According to WC, cobalt-site niobium (NbCo) in delafossite PdCoO2 (25% Nb) (remark: doubtful: the smearing may have much effect on the result) has a net spin moment of the cell of 0.000 μB and a largest spin moment on one atom of 0.000 μB.

According to DFT (PBEsol), a neutral sodium monovacancy (VNa) (site 2 of 2) in Na2YInI6 [No. 146] (30-atom cell) (remark: doubtful: the moment doesn't fit the electron count, so bands are partly filled on this k-mesh) has a net spin moment of the cell of 0.556 μB and a largest spin moment on one atom of 0.163 μB.